Simulation summary

[HSE06] β-Si3N4 [P63/m], vacancy–Ti complex (VN–TiSi), charge 0, spin 1/2, on the N site with 3 Si at a mean 1.73 Å, about Cs symmetry, nucleus: N with 3 Si at 1.73 to 1.75 Å, 3.51 Å from the atom with the most spin, mean of 2 alike: nitrogen-14 hyperfine interaction tensor eigenvalue closest to zero = 3.70 MHz, ¹⁴N principal hyperfine coupling constant (middle by magnitude) = 3.75 MHz, principal ¹⁴N hyperfine coupling constant of largest magnitude = 6.92 MHz, core-polarization contribution to the ¹⁴N isotropic hyperfine coupling constant = -0.84 MHz